Q: What does ωB97X-D3(BJ) give for the gas-phase reaction MoH2Cp2 + Si(OH)(OSiH3)3 → MoHCp2(OH) + SiH(OSiH3)3 (second reactant: a molecular model of a lone silanol; surface modeled: silica)?
A: The molar activation entropy from infinitely separated reactants along the singlet reaction path at 1 bar and 298 K is -226.7 J/(mol K) and the ZPE correction to the singlet barrier height measured from the isolated reactants is 8.4 kJ mol⁻¹.

Task: estimate the r²SCAN result for the recoil ejection of H from the surface of clean Mo(110) + 4.8 H/nm² (kick along the outward normal to the H atom, which has 3 H-Mo bonds to the surface and is outermost, 0.84 nm² cell at 0 K) (remark: this method missed its lab check on differences between elements' cohesive energies).
Answer: rigid dissociation energy for loss of neutral H (no atoms relaxed) 3.15 eV

Q: What does ωB97M-V//ωB97X-D3(BJ) give for gaseous Te(vinyl)⁻ (anion of: vinyltellurium)?
A: The lowest-energy spin multiplicity is 1.

Task: estimate the ωB97M-V/SMD//B3LYP-D4 result for the second intermediate species in hydrolytic Si–N bond scission aided by H3PO4 in Si(NH2)3-NH2 (a molecular model of silicon nitride) in aqueous medium (3 further explicit waters, etchant at 1 mol/L, associative path; at this point: adduct).
Answer: Wiberg bond index of the Si–N bond to the leaving group 0.48, partial charge on the central Si from IAO population analysis 1.72 e, IAO partial charge of the leaving nitrogen atom -0.77 e and WBI of the newly formed Si–O bond 0.38

Q: What does r2SCAN+rVV10 give for wurtzite Zn0.67Mg0.33O with Hf on 2.08% of the cation sites and compensating vacancies on 2.08% of the cation sites (stress-free, one quasi-random Zn30Mg16HfO48 cell) (remark: not checked against measurements)?
A: The longitudinal wave velocity along the c axis at constant electric displacement is 6.03 km/s.

Task: estimate the rev-vdW-DF2 result for CHCHCHCHC adsorbed on Si-terminated PtSi(011) (axes b < a < c) (remark: the surface itself rearranges).
Answer: net adsorbate charge (Bader partitioning of the electron density) -2.13 e, adsorbate-induced work function change, one adsorbate per 1.58 nm² -0.39 eV and highest harmonic wavenumber of the adsorbate 3083 1/cm

Task: estimate the BEEF-vdW on rev-vdW-DF2 geometries result for an ordered monolayer of the thiol C12H26S (R-SH → RS* + ½ H2, R = dodecyl) on clean TiN(100) surface (remark: not checked against measurements; a small difference, which magnifies errors).
Answer: grafting energy per additional molecule between grafting densities of 3.20 and 3.74 nm⁻² (negative = favourable) 0.1 eV and grafting energy per additional molecule between grafting densities of 3.74 and 4.48 nm⁻² (negative = favourable) -2.9 eV

Q: What does r²SCAN give for an In atom (with a share of the trapped electrons; neighbours O at 2.09, 2.16, 2.18 and 2.19 Å; nearest metal Ga at 2.88 Å; 1.9 Å from the defect) at an O vacancy (charge 0; the missing O was bonded to 2 In, 1 Ga and 1 Zn; nearest metals Ga at 1.6 Å, In at 1.9 Å, Zn at 2.0 Å, In at 2.3 Å and In at 3.6 Å) in a-InGaZnO4 obtained at a quenching rate of 270 K ps⁻¹ (remark: not checked against measurements; a learned potential made the glass; with the core hole its sign may differ)?
A: The initial-state In 1s binding energy relative to the average for indium in the defect-free film is 0.32 eV and the change in the atom's initial-state In 1s binding energy on introducing the defect is 0.36 eV.